monoclinic HfO2(-111) with hydroxyl coverages of 2.3 OH/nm² (terminal) and 2.3 OH/nm² (bridging), reaction Mo(CO)6 → Mo(CO)5* + CO (neutral ligand's displacement), in-plane supercell area 1.31 nm² by rev-vdW-DF2//r2SCAN+rVV10 (remark: not checked against measurements; a more strongly bound state lies off this path) -> adsorption energy before reaction (negative if bound) -0.64 eV